the reaction Co(cyclo[CCHCHCHCH])(Cp)* → Co(Cp)* + cyclo[CCHCHCHCH]* on Co/Si-terminated CoSi(100) | harmonic transition-state theory on RPBE//rev-vdW-DF2 | log10 k_fwd (s⁻¹) at 200 °C: 8.5 | log10 k_fwd (s⁻¹) at 300 °C: 9.3 | log10 k_fwd (s⁻¹) at 400 °C: 9.9 | base-10 logarithm of the per-site reverse rate constant in s⁻¹ at 300 °C and unit coverages: 2.7
2H-MoS2, Ti at the Mo position (Ti_Mo), 2H polytype, at the measured lattice, charge -2, atom: S with 1 Ti at 2.40 Å and 2 Mo at 2.41 Å, 2.4 Å from the defect | PBEsol ΔSCF on r2SCAN geometries (remark: such values missed their lab check, which had only other elements) | change in sulfur 2p binding energy from its perfect-crystal value: -1.27 eV
zinc-blende SiGe (F-43m), vacancy of Ge next to a vacancy of Si, an ordered alloy, charge -1, spin 1/2, about C1 symmetry, nucleus: Ge with 3 Si at 2.39 to 2.41 Å, with the most spin | HSE06 (remark: the ground state is unsure; sensitive to the k-mesh; rough, as it's sensitive to the k-mesh; the isotropic part lacks core polarization) | isotropic ⁷³Ge hyperfine constant: -136 MHz | anisotropic ⁷³Ge hyperfine coupling constant b (A∥ = a + 2b): -17.4 MHz
gaseous TaO, name: tantalum monoxide | B2GP-PLYP-D3(BJ)//ωB97X-D3(BJ) (remark: not checked against measurements) | ionization energy without geometry relaxation: 7.88 eV | AIE: 7.89 eV
gas-phase dissociative electron attachment e⁻ + SiMe(OH)3 → Si(OH)3⁻ + CH3 | ωB97M-V//ωB97X-D3(BJ) (remark: not checked against measurements) | Eth (thermochemical, 0 K): 2.78 eV
fluorosilicate glass (SiOF) with 7 atomic percent fluorine (model composition Si36F8O68), reaction Si-F + H2 → Si-H + HF of one molecule with one Si-F bond, at one 1.59 Å bond picked for a low transition state, with the attacked Si bonded to F at 1.59, O at 1.60, O at 1.60 and O at 1.62 Å, and the leaving F to 1 Si, at the transition state | r2SCAN+rVV10 (remark: the glass is a bond-switching model) | imaginary frequency (rest of the glass fixed): 764 1/cm | distance between the attacked Si and the leaving F: 2.01 angstrom | Si–H distance (attacked atom to the molecule's attacking atom): 1.66 angstrom | distance between the attacking H of the molecule and the transferred H: 0.94 angstrom | distance between the leaving F and the transferred H: 1.25 angstrom
the gas-phase dissociation WI → W + I | PBE0-D3(BJ)//ωB97X-D3(BJ) (remark: not checked against measurements; includes a large, rough spin-orbit shift; a ground state's spin is unsure) | bond dissociation energy at 0 K: 2.90 eV
4H-SiC, P at the Si position (P_Si), 4H polytype, quasi-cubic (k) Si site, charge +1, no free-carrier scattering, 1e20 defects/cm³, averaged over directions | r2SCAN + T-matrix and Boltzmann transport (remark: this method missed its lab check on dopants that give free carriers; the defect's scattering is probably a little low) | lattice thermal conductivity at room temperature with defect scattering from force-constant changes only: 410 W m-1 K-1
oxygen-deficient Mg-doped rutile TiO2 (1 Ti-site Mg and 1 O vacancy in 8 f.u.), lowest arrangement found, (110) film at 0% biaxial strain, space group Cm | DD-PBE0 on r2SCAN+rVV10 geometries (remark: not checked against measurements; for one orientation of the dopants) | calculated bandgap: 3.65 eV
missing O atom near the interface of amorphous HfO2 with amorphous InGaZnO4, 2.0 Å into the amorphous InGaZnO4 from interface 2, at a site bonded to 2 Ga + 1 In + 1 Zn | HISS (remark: one site in one model; one charge is only metastable; the glass itself may hold the carrier; a nearby site is lower; a lower state of another sort isn't counted; not converged with the cell's size; a lower structure may be missing; the same calculation in HSE06 missed its lab check) | ε(+2/0) − E_VBM, a-InGaZnO4: 3.68 eV
Ag at the Cu(111)‖3C-SiC(111) coincidence interface, SiC being Si-terminated, one solute atom per 0.72 nm², matched at 13:9 surface cells, rotated by 13.9°, SiC strained by -1.4% and -1.4% | RPBE (remark: not checked against measurements; an idealized interface, with no sites tried inside the SiC) | ΔE_seg for the most stable segregation site, bulk Cu substitutional reference (negative = attractive): -0.12 eV
NO on hydroxylated wz-ZnO(10-10) (3.0 terminal OH, 3.0 bridging OH, 3.0 H2O per nm²), coverage 0.75 per nm², intact | ωB97M-V//r2SCAN+rVV10 (remark: not checked against measurements) | adsorbate binding energy Eb (more negative = stronger binding): -0.19 eV
alpha-Al2O3 (R-3c), Al-vacancy-assisted migration of Al-site Ge, path: the lowest for long-range travel within one plane, charge -2 | r²SCAN (remark: a rival form or path lies close; not checked against measurements) | migration volume (positive if pressure raises the barrier): 2.0 Å3 | dE_m/dε for in-plane biaxial strain, (001) plane (ε > 0 in tension): 78 meV/% | (∂Em/∂ε)_min over orientations, uniaxial stress along [100], tension positive: -19 meV/% | max. dE_m/dε over orientations (uniaxial stress ∥ [100], tensile ε > 0): 71 meV/%
H-terminated Si(100)-(2×1) (one H per dimer atom), Hf atom (in C9H17HfN2; bonded to 2 N and 5 C, and to Si of the surface) of the adsorbed product of the step Si-H* + HfCp(NMe2)3 → Si-Hf(C5H5)(NMe2)2* + HNMe2, coverage 0.85 per nm² | r2SCAN ΔSCF on r2SCAN+rVV10 geometries (remark: its lab check passed, but had no case like this; its calibration, in a metal, may not carry over; the product may have lower forms; less sure for a transition metal in a compound) | Hf 4f7/2 XPS peak position on a binding-energy scale zeroed at the adsorbate-free surface's vacuum level and calibrated with one measured line: 20.35 eV
pristine ruthenium (0001) substrate, F atom (bonded to C) of intact adsorbed CF2, coverage 0.99 per nm² | r2SCAN ΔSCF on r2SCAN+rVV10 geometries (remark: its lab check passed, but had no case like this) | F 1s BE (vs. EF, one-point calibration to experiment): 685.52 eV
Ta3 cluster adsorbed on the clean (-111) surface of monoclinic HfO2, unreacted with the surface | r2SCAN+rVV10 (remark: this method missed its lab check) | energy of the heaped or upright form less the flat-lying form: 2.34 eV
low-density amorphous InGaZnO4 (5.53 g/cm³), Ga atom (bonded to 4 O at 1.80 to 1.86 Å), defect-free, quenched sample 1 | LAK on r2SCAN geometries (remark: such values missed their lab check; a learned potential made the glass) | C_Q (e²qQ/h) of ⁷¹Ga: -16.9 MHz
the aqueous cleavage of the Si-Si bond of SiH2(OH)-Si(GeH3)3 (a cluster model of SiGe) by F⁻, 3 further explicit waters, etchant at 1 mol/L, associative path | ωB97M-V/C-PCM//B3LYP-D4 (remark: this method missed its lab check; the change with temperature is unreliable) | log10 k (Eyring, per bond, k in s⁻¹, 80 °C, 1 M etchant): 5.7
AlN (P63mc), recoiling N atom, wurtzite structure, bonded to 4 Al, 192-atom cell at 0 K, kicked about 3° off [0001], 69° from pointing at a bonded neighbour, on a line that passes 0.2 Å from the Al atom 3.1 Å ahead, one trajectory after a recoil of 74 eV | RPBE on r2SCAN geometries (remark: not checked against measurements) | trajectory's peak potential energy above that of the defect-free crystal: 51.99 eV
SiH3F on Si-terminated C54-TiSi2(111) | detailed balance with unit sticking on r2SCAN+rVV10//rev-vdW-DF2 (remark: the same calculation in rev-vdW-DF2 missed its lab check on binding energies; some starts fell apart, so it may be short-lived) | base-10 logarithm of the desorption rate constant in s⁻¹ at 200 °C: 10.7 | base-10 logarithm of the desorption rate constant in s⁻¹ at 300 °C: 11.5 | base-10 logarithm of the desorption rate constant in s⁻¹ at 400 °C: 12.0
Li + Sb system (two neutral atoms in free space), lowest electronic state found, classical scattering by the repulsive part of the potential, Li striking Sb at rest, by laboratory energy | scalar-relativistic r2SCAN (remark: not checked against measurements) | nuclear stopping power per unit atomic number density at 106 eV: 24.0 eV Å² | nuclear stopping power per unit atomic number density at 317 eV: 38.2 eV Å² | nuclear stopping power per unit atomic number density at 1057 eV: 52.9 eV Å² | nuclear stopping power per unit atomic number density at 3171 eV: 63.5 eV Å²
gaseous SiCl3(NH3), name: amminetrichlorosilicon | B2GP-PLYP-D3(BJ)//ωB97X-D3(BJ) (remark: not checked against measurements) | ionization energy without geometry relaxation: 7.84 eV | AIE: 5.26 eV | vertical electron affinity (VEA): 1.19 eV | adiabatic electron affinity (anion is a weakly bound complex of fragments): 2.81 eV | VDE of the anion (dissociated into weakly bound fragments): 3.95 eV
amorphous carbon-doped silicon oxide (SiCOH) with a methyl/Si molar ratio of one third (represented by Si30C10O55H30), one Cl2 molecule | r2SCAN on r2SCAN+rVV10 geometries (remark: not checked against measurements; the glass is a bond-switching model; in some cells a lower path may be missing, or the top is approximate, as no saddle converged) | median of ETS − E_gas for permeation over 5 cells (TS: highest point of the easiest path through the glass, gas: free-gas reference state): 0.83 eV | activation energy for diffusion, from the most stable site to the top of the easiest path through the glass (median of 5 cells): 1.04 eV
Rh-Al compound RhAl (Pm-3m), free-standing [110] nanowire (d = 0.49 nm), 6 atoms per repeat, as Al3Rh3, 300 K, current along the wire | r²SCAN (remark: not checked against measurements) | ballistic conductance G with a rigid -0.2 eV shift of the Fermi level: 2.90 G₀ | ballistic conductance G with a rigid -0.1 eV shift of the Fermi level: 1.27 G₀ | ballistic conductance G with a rigid +0.1 eV shift of the Fermi level: 0.802 G₀ | ballistic conductance G with a rigid +0.2 eV shift of the Fermi level: 1.77 G₀
aqueous cleavage of the Si-Si bond of SiH-Si under the dimer of a nine-atom cage cut from Si(100) and capped with H (a cluster model of silicon) by HF, 3 further explicit waters, etchant at 1 mol/L, direct path with no adduct | LC-ωPBE-D3(BJ)/SMD//B3LYP-D4 (remark: this method missed its lab check) | Gibbs free energy of the reactant complex relative to the separated reactants at 25 °C: 25.7 kJ mol⁻¹ | ΔG(INT) relative to isolated reactants (bond cleaved, new group on central atom, T = 25 °C): 124.5 kJ mol⁻¹ | ΔG(separated reactants → TS2) at 25 °C with 2 H transfers in TS2: 131.2 kJ mol⁻¹ | product-complex free energy at 25 °C, referenced to the free reactants: -24.5 kJ mol⁻¹
Si at the Σ11(113)[1-10] STGB in bcc Mo, substituting for Mo, 3.04 solute atoms per nm² | r²SCAN | shortest silicon-molybdenum distance: 2.49 angstrom | Bader partial charge on the Si solute: -0.62 e | Δδn (normal expansion, relative to clean GB): -0.18 angstrom
Ni + Sb system (two neutral atoms in free space), lowest electronic state found, head-on collision, by centre-of-mass energy | scalar-relativistic PBE0 (remark: not checked against measurements) | internuclear separation at closest approach for E = 1 eV: 1.854 angstrom | internuclear separation at closest approach for E = 3 eV: 1.757 angstrom | internuclear separation at closest approach for E = 10 eV: 1.571 angstrom | internuclear separation at closest approach for E = 30 eV: 1.351 angstrom | internuclear separation at closest approach for E = 100 eV: 1.096 angstrom | internuclear separation at closest approach for E = 300 eV: 0.864 angstrom
HfCl4 adsorbed on H-terminated Ge(100)-(2×1) with one H per dimer atom, coverage 0.78 per nm², intact | r2SCAN+rVV10 (remark: not checked against measurements) | adsorbate binding energy Eb (more negative = stronger binding): -0.56 eV
gas-phase ionizing electron–SiH(NiPr2) collision yielding SiH + NiPr2⁺ + 2e (fragment ion rearranged) | PBE0-D3(BJ)//ωB97X-D3(BJ) (remark: not checked against measurements) | Eth (thermochemical, 0 K): 9.06 eV
HfSiO4 (I41/amd), missing O atom (v_O), charge -1, spin 1/2, about Cs symmetry, nucleus: O with 1 Si at 1.62 Å and 2 Hf at 2.10 to 2.24 Å, 2.24 Å from the atom with the most spin, mean of 2 alike | r2SCAN on HSE06 geometries (remark: this charge is never the stable one) | electric quadrupole interaction constant eQV_zz/h of O-17: -2.88 MHz | local spin population from Voronoi analysis: 0.040 electrons
fcc Al(111) / L12 Al3Sc(111) junction, listed from the bottom up, matched at 4:1 surface cells, strained by up to 1.2%, close-packed rows parallel | RPBE (remark: the same calculation in r2SCAN missed its lab check; an idealized interface) | work of adhesion between bottom Al and top Al3Sc: 1.70 J m⁻²
clean (110) surface of tungsten, reaction Ru(EtCp)2 → C14H17Ru* + H* (by C-H scission; Ru(EtCp)2 = bis(ethylcyclopentadienyl)ruthenium) at a full inhibitor layer of butanal (bound by butanal → C4H7O* + ½ H2; 4.0 per nm²), less one molecule per cell,, 1.48 nm² cell | r2SCAN+rVV10 | Bader charge on the reacting W atom in the transition state: 0.29 e | Bader charge on the reacting C atom in the transition state: -0.35 e | Bader charge on the reacting H atom in the transition state: -0.09 e